Simulation summary

detailed balance with unit sticking on r2SCAN+rVV10//rev-vdW-DF2 run on MoO2I adsorbate on Mo5Si3(110), Si-terminated (remark: the same calculation in rev-vdW-DF2 missed its lab check on binding energies) finished: log10 of the desorption rate constant in s⁻¹ at 200 °C = -31.0, log10 of the desorption rate constant in s⁻¹ at 300 °C = -22.2, log10 of the desorption rate constant in s⁻¹ at 400 °C = -16.1